First-principles data

| Formula | Symmetry | Theory | Result |
|---|---|---|---|
| Na2RuO4 | Fddd | DFT-r2SCAN | magnetic moment 0.00 μ_B/atom |
| Mn₃As₂ | C2/m | r²SCAN+rVV10 | D_calc 5.70 g cm⁻³; cohesive energy of the solid 3.59 eV/atom; total DOS at the Fermi energy 0.312 per eV per atom |